Computed values

LAK ΔSCF on r²SCAN geometries run on a-Ga-Zn-O (cation ratio Ga:Zn = 1:1), Ga atom (with a share of the trapped electrons; neighbours O at 1.86, 1.87 and 1.89 Å; H at 1.53 Å; nearest metal Zn at 2.90 Å; 1.53 Å from the defect) at an O vacancy with one H 3.9 Å away (charge -1; as H on metal; the missing O was bonded to 3 Ga; the metals nearest to the vacant site are Ga at 1.3 Å, Ga at 1.5 Å, Zn at 1.8 Å, Zn at 3.2 Å and Zn at 3.3 Å) (remark: not checked against measurements; a learned potential made the glass; metals trap two of the electrons; without the cell's charged background, about 0.2 eV higher per unit of positive charge) finished: core-electron binding energy shift ΔCEBE of Ga 2p from the Ga mean in the defect-free film = -0.32 eV
r²SCAN ΔSCF run on a-Ga-Zn-O (cation ratio Ga:Zn = 1:5), Ga atom (neighbours O at 1.84, 1.86 and 1.87 Å; H at 1.62 Å; nearest metal Zn at 3.04 Å; 1.62 Å from the defect) at an O vacancy holding one H (charge -1; as H on metal; the missing O was bonded to 2 Ga and 1 Zn; nearest metals Ga at 1.6 Å, Zn at 2.0 Å, Ga at 2.9 Å, Zn at 3.0 Å and Zn at 3.3 Å) (remark: not checked against measurements; a learned potential made the glass; metals trap two of the electrons, and in HSE06 such forms are almost never as stable as charge +1; without the cell's charged background, about 0.2 eV higher per unit of positive charge) finished: core-electron binding energy shift ΔCEBE of Ga 2p from the Ga mean in the defect-free film = 0.48 eV